First-principles data

We ran detailed balance with unit sticking on r²SCAN+rVV10//rev-vdW-DF2 on AlHCl2 adsorbed on Ru(0001) (remark: the same calculation in rev-vdW-DF2 missed its lab check on binding energies) and found that its log10 of the desorption rate constant in s⁻¹ at 200 °C is -18.3, its log10 of the desorption rate constant in s⁻¹ at 300 °C is -12.3 and its log10 of the desorption rate constant in s⁻¹ at 400 °C is -8.0. When adsorbed SiBr3CH3 on silicon-terminated MoSi2(10-11) (hexagonal polymorph) is calculated with detailed balance with unit sticking on rev-vdW-DF2 (remark: this method missed its lab check on binding energies), the log10 of the desorption rate constant in s⁻¹ at 200 °C is 11.6, the log10 of the desorption rate constant in s⁻¹ at 300 °C is 12.4 and the log10 of the desorption rate constant in s⁻¹ at 400 °C is 13.0. When IrO2 on Ir(111) is calculated with detailed balance with unit sticking on RPBE//rev-vdW-DF2 (remark: the same calculation in rev-vdW-DF2 missed its lab check on binding energies), the log10 of the desorption rate constant in s⁻¹ at 200 °C is -14.8, the log10 of the desorption rate constant in s⁻¹ at 300 °C is -9.2 and the log10 of the desorption rate constant in s⁻¹ at 400 °C is -5.3. We ran detailed balance with unit sticking on rev-vdW-DF2 on Si2H6 on Mo(321) (remark: this method missed its lab check on binding energies; some starts fell apart, so it may be short-lived) and found that its log10 of the desorption rate constant in s⁻¹ at 200 °C is -12.9, its log10 of the desorption rate constant in s⁻¹ at 300 °C is -7.8 and its log10 of the desorption rate constant in s⁻¹ at 400 °C is -4.2.